First-principles data

We ran r²SCAN on Zn₃Pd₄Ti₂ (C2/m) and found that its shortest Zn–Zn distance is 2.58 Å, its closest Pd–Zn contact distance is 2.66 Å and its closest Ti–Pd contact distance is 2.66 Å. When Ga₂PbS₄ (Fddd) is calculated with r²SCAN, the closest Ga–S contact distance is 2.25 Å and the closest Pb–S contact distance is 3.10 Å.